DFT results

We ran HSE06 on a Si dangling bond (backed by two N and one O) with added H near the interface of Si4O5N2 on Si(001) (1.9 Å into the amorphous Si4O5N2 from interface 1) (remark: one site in one model; a lower structure may be missing; not checked against measurements) and found that its binding energy (positive if bound) relative to interstitial H 4.3 Å into the amorphous Si4O5N2 (Fermi level at the VBM of Si) is 1.31 eV, its binding energy (positive if bound) relative to interstitial H 4.3 Å into the amorphous Si4O5N2 (Fermi level at mid-gap of Si) is 2.44 eV and its binding energy (positive if bound) relative to interstitial H 4.3 Å into the amorphous Si4O5N2 (Fermi level at the CBM of Si) is 2.62 eV.